Computed values

* amorphous Al2O3 with 7.2 F per nm², HfCl4 adsorbed on a full inhibitor layer of (dimethylamino)trimethylsilane (bound by SiMe3(NMe2) → SiMe3(NMe2)*; 0.9 per nm²), 1.11 nm² cell: transition-state theory on HSE06-D3(BJ)//r²SCAN+rVV10 (remark: not checked against measurements; one patch of a glass that a learned potential made; the slab has a lower form; with estimated vibrations) Arrhenius desorption activation energy of the intact molecule at 250 °C 1.43 eV, log10 of the rate constant for non-dissociative desorption in s⁻¹ at 150 °C 0.5, log10 of the rate constant for non-dissociative desorption in s⁻¹ at 250 °C 3.8, log10 of the rate constant for non-dissociative desorption in s⁻¹ at 350 °C 6.0
* a-HfO2 with an OH site density of 6.7 sites/nm², HfCl4 adsorbed on a full inhibitor layer of dichlorodimethylsilane (bound by SiMe2Cl2 + H* → SiC2H6Cl* + HCl; 3.3 per nm²), lateral cell area: 1.19 nm²: transition-state theory on r²SCAN+rVV10 (remark: not checked against measurements; one patch of a glass that a learned potential made; with estimated vibrations) Arrhenius desorption activation energy of the intact molecule at 250 °C 0.67 eV, log10 of the frequency factor for molecular desorption in s⁻¹ at 250 °C 18.2, log10 of the rate constant for non-dissociative desorption in s⁻¹ at 150 °C 10.2, log10 of the rate constant for non-dissociative desorption in s⁻¹ at 250 °C 11.8, log10 of the rate constant for non-dissociative desorption in s⁻¹ at 350 °C 12.8
* amorphous WO3 with 4.1 × 10¹⁴ OH/cm² (model of W native oxide), tetrakis(dimethylamido)hafnium adsorbed on a full inhibitor layer of 3-hexyne (bound by hexyne + H* → C6H11*; 2.7 per nm²), lateral cell area: 1.46 nm²: transition-state theory on optB88-vdW//r²SCAN+rVV10 (remark: not checked against measurements; a structure isn't fully relaxed; one patch of a glass that a learned potential made; with estimated vibrations) Arrhenius desorption activation energy of the intact molecule at 250 °C 0.84 eV, log10 of the rate constant for non-dissociative desorption in s⁻¹ at 150 °C 9.0, log10 of the rate constant for non-dissociative desorption in s⁻¹ at 250 °C 11.0, log10 of the rate constant for non-dissociative desorption in s⁻¹ at 350 °C 12.2
* bare TaN(100), cubic phase, distorted, bis(ethylbenzene)molybdenum adsorbed, lateral cell area: 1.54 nm²: transition-state theory on r²SCAN+rVV10 (remark: not checked against measurements; a structure isn't fully relaxed; the adsorbed molecule has a nearly broken bond; the ideal slab's distortion is peculiar to this cell) Arrhenius desorption activation energy of the intact molecule at 250 °C 1.62 eV, log10 of the frequency factor for molecular desorption in s⁻¹ at 250 °C 19.1, log10 of the rate constant for non-dissociative desorption in s⁻¹ at 150 °C -0.2, log10 of the rate constant for non-dissociative desorption in s⁻¹ at 250 °C 3.6, log10 of the rate constant for non-dissociative desorption in s⁻¹ at 350 °C 6.0, log10 of the rate constant for non-dissociative desorption in s⁻¹ at 450 °C 7.8
* Cu2O(100) with 5.6 bridging OH per nm² (a model of copper's native oxide), carrying the product of O-H* + Ru(EtCp)(NC4H4) → O-Ru(EtCp)* + pyrrole, H2 adsorbed, lateral cell area: 1.43 nm²: transition-state theory on HSE06-D3(BJ)//r²SCAN+rVV10 (remark: not checked against measurements; the precursor's own reaction is doubtful) Arrhenius desorption activation energy of the intact molecule at 250 °C 0.05 eV, log10 of the rate constant for non-dissociative desorption in s⁻¹ at 150 °C 12.6, log10 of the rate constant for non-dissociative desorption in s⁻¹ at 250 °C 12.7, log10 of the rate constant for non-dissociative desorption in s⁻¹ at 350 °C 12.8, log10 of the rate constant for non-dissociative desorption in s⁻¹ at 450 °C 12.8
* bare W(110), tetrakis(dimethylamido)hafnium adsorbed on a full inhibitor layer of tris(dimethylamino)(methyl)silane (bound by SiMe(NMe2)3 → SiC5H15N2* + C2H6N*; 1.3 per nm²), 1.48 nm² cell: transition-state theory on optB88-vdW//r²SCAN+rVV10 (remark: not checked against measurements; the inhibitors move aside, over an unknown barrier; with estimated vibrations) Arrhenius desorption activation energy of the intact molecule at 250 °C 0.97 eV, log10 of the rate constant for non-dissociative desorption in s⁻¹ at 150 °C 7.5, log10 of the rate constant for non-dissociative desorption in s⁻¹ at 250 °C 9.8, log10 of the rate constant for non-dissociative desorption in s⁻¹ at 350 °C 11.3
* amorphous SiO2 with 4.1 F per nm², MoOCl4 adsorbed, 1.45 nm² cell: transition-state theory on ωB97M-V//r²SCAN+rVV10 (remark: not checked against measurements; one patch of a glass that a learned potential made; the slab has a lower form) Arrhenius desorption activation energy of the intact molecule at 250 °C 0.66 eV, log10 of the rate constant for non-dissociative desorption in s⁻¹ at 150 °C 9.0, log10 of the rate constant for non-dissociative desorption in s⁻¹ at 250 °C 10.6, log10 of the rate constant for non-dissociative desorption in s⁻¹ at 350 °C 11.6, log10 of the rate constant for non-dissociative desorption in s⁻¹ at 450 °C 12.3
* TiN (100), bare, MoO2Cl2 adsorbed on a full inhibitor layer of 1,2-ethanedithiol (bound by ethanedithiol → C2H5S2* + ½ H2; 3.4 per nm²), lateral cell area: 1.78 nm²: transition-state theory on optB88-vdW//r²SCAN+rVV10 (remark: not checked against measurements; the inhibitors move aside, over an unknown barrier; the reference layer relaxed to a lower form; with estimated vibrations) Arrhenius desorption activation energy of the intact molecule at 400 °C 1.89 eV, log10 of the rate constant for non-dissociative desorption in s⁻¹ at 250 °C 0.9, log10 of the rate constant for non-dissociative desorption in s⁻¹ at 400 °C 5.0, log10 of the rate constant for non-dissociative desorption in s⁻¹ at 550 °C 7.6
* pristine Ru(0001), HfCl4 adsorbed on a full inhibitor layer of 1,3-diisopropylimidazol-2-ylidene (bound by IiPr → C9H15N2* + ½ H2; 1.9 per nm²), less one molecule per cell,, lateral cell area: 1.57 nm²: transition-state theory on r²SCAN+rVV10 (remark: not checked against measurements; with estimated vibrations) Arrhenius desorption activation energy of the intact molecule at 250 °C 3.20 eV, log10 of the frequency factor for molecular desorption in s⁻¹ at 250 °C 17.6, log10 of the rate constant for non-dissociative desorption in s⁻¹ at 150 °C -20.6, log10 of the rate constant for non-dissociative desorption in s⁻¹ at 250 °C -13.2, log10 of the rate constant for non-dissociative desorption in s⁻¹ at 350 °C -8.3
* pristine Co(0001), dicarbonyl(cyclopentadienyl)cobalt adsorbed on a full inhibitor layer of acetylacetone (enol) (bound by Hacac → C5H7O2* + ½ H2; 2.7 per nm²), less one molecule per cell,, lateral cell area: 1.47 nm²: transition-state theory on r²SCAN+rVV10 (remark: not checked against measurements; with estimated vibrations) Arrhenius desorption activation energy of the intact molecule at 250 °C 2.30 eV, log10 of the frequency factor for molecular desorption in s⁻¹ at 250 °C 18.7, log10 of the rate constant for non-dissociative desorption in s⁻¹ at 150 °C -8.8, log10 of the rate constant for non-dissociative desorption in s⁻¹ at 250 °C -3.5, log10 of the rate constant for non-dissociative desorption in s⁻¹ at 350 °C 0.0
* pristine Cu(111), (2,4-dimethylpentadienyl)(ethylcyclopentadienyl)ruthenium adsorbed on a full inhibitor layer of acetylacetone (enol) (bound by Hacac → C5H7O2* + ½ H2; 2.7 per nm²), less one molecule per cell,, lateral cell area: 1.48 nm²: transition-state theory on rev-vdW-DF2//r²SCAN+rVV10 (remark: not checked against measurements; with estimated vibrations) Arrhenius desorption activation energy of the intact molecule at 250 °C 0.82 eV, log10 of the rate constant for non-dissociative desorption in s⁻¹ at 150 °C 9.1, log10 of the rate constant for non-dissociative desorption in s⁻¹ at 250 °C 11.0, log10 of the rate constant for non-dissociative desorption in s⁻¹ at 350 °C 12.3
* clean CoSi2(111) terminated by a Si-Co-Si trilayer, tetrakis(dimethylamido)hafnium adsorbed on a full inhibitor layer of aniline (bound by aniline → C6H6N* + H*; 3.6 per nm²), less one molecule per cell,, lateral cell area: 1.10 nm²: transition-state theory on r²SCAN+rVV10 (remark: not checked against measurements; with estimated vibrations) Arrhenius desorption activation energy of the intact molecule at 250 °C 0.85 eV, log10 of the frequency factor for molecular desorption in s⁻¹ at 250 °C 19.1, log10 of the rate constant for non-dissociative desorption in s⁻¹ at 150 °C 9.0, log10 of the rate constant for non-dissociative desorption in s⁻¹ at 250 °C 10.9, log10 of the rate constant for non-dissociative desorption in s⁻¹ at 350 °C 12.2
* bare C54-phase TiSi2(001), MoCl5 adsorbed on a full inhibitor layer of ethanol (bound by EtOH → C2H5O* + H*; 5.1 per nm²), lateral cell area: 1.57 nm²: transition-state theory on r²SCAN+rVV10 (remark: not checked against measurements; the adsorbed precursor is ionized, so this holds only at about one per cell; the slab has a lower form; with estimated vibrations) Arrhenius desorption activation energy of the intact molecule at 400 °C 1.37 eV, log10 of the frequency factor for molecular desorption in s⁻¹ at 400 °C 16.8, log10 of the rate constant for non-dissociative desorption in s⁻¹ at 250 °C 3.6, log10 of the rate constant for non-dissociative desorption in s⁻¹ at 400 °C 6.6, log10 of the rate constant for non-dissociative desorption in s⁻¹ at 550 °C 8.4
* amorphous Si3N4 with surface densities of 4.3 NH2 and 4.3 NH per nm², (cyclopentadienyl)tris(dimethylamido)hafnium adsorbed, lateral cell area: 1.16 nm²: transition-state theory on optB88-vdW//r²SCAN+rVV10 (remark: not checked against measurements; a lower, reacted state exists; one patch of a glass that a learned potential made; the slab has a lower form) Arrhenius desorption activation energy of the intact molecule at 250 °C 1.16 eV, log10 of the rate constant for non-dissociative desorption in s⁻¹ at 150 °C 5.3, log10 of the rate constant for non-dissociative desorption in s⁻¹ at 250 °C 8.0, log10 of the rate constant for non-dissociative desorption in s⁻¹ at 350 °C 9.8, log10 of the rate constant for non-dissociative desorption in s⁻¹ at 450 °C 11.0
* Mo native oxide, modeled as a-MoO3 with 4.1 OH/nm², MoCl5 adsorbed on a full inhibitor layer of acetic acid (bound by AcOH + OH* → C2H3O2* + H2O; 4.1 per nm²), lateral cell area: 1.46 nm²: transition-state theory on rev-vdW-DF2//r²SCAN+rVV10 (remark: not checked against measurements; a structure isn't fully relaxed; one patch of a glass that a learned potential made; the reference layer relaxed to a lower form; with estimated vibrations) Arrhenius desorption activation energy of the intact molecule at 400 °C 0.83 eV, log10 of the rate constant for non-dissociative desorption in s⁻¹ at 250 °C 9.3, log10 of the rate constant for non-dissociative desorption in s⁻¹ at 400 °C 11.2, log10 of the rate constant for non-dissociative desorption in s⁻¹ at 550 °C 12.3
* NH2/H-terminated Si(100)-(2×1) (one of each per dimer, all NH2 on the same side of the dimer row), MoOCl4 adsorbed, lateral cell area: 1.18 nm²: transition-state theory on HSE06-D3(BJ)//r²SCAN+rVV10 (remark: not checked against measurements; an electron probably moves on adsorption) Arrhenius desorption activation energy of the intact molecule at 250 °C 1.60 eV, log10 of the rate constant for non-dissociative desorption in s⁻¹ at 150 °C -1.9, log10 of the rate constant for non-dissociative desorption in s⁻¹ at 250 °C 1.7, log10 of the rate constant for non-dissociative desorption in s⁻¹ at 350 °C 4.2, log10 of the rate constant for non-dissociative desorption in s⁻¹ at 450 °C 6.0